Computed values

r²SCAN predicts that La₈AuGe₅ in I4̄ has a Bader partial charge averaged over La sites of 1.38 e, a Bader partial charge averaged over Au sites of -1.68 e and a Bader partial charge averaged over Ge sites of -1.87 e.
r²SCAN gives Rh2In9 in P21/c a Bader partial charge averaged over Rh sites of -0.94 e and a Bader partial charge averaged over In sites of 0.21 e.